DFT results

hybrid DFT (HSE06) predicts that the point defect Ta_Al in B3 aluminum monophosphide (defect charge of +2) (remark: from a small supercell, whose images affect the defect strongly) has a diagonal element of the isotropic on-site force-constant matrix of Ta of 19.6 eV/Å².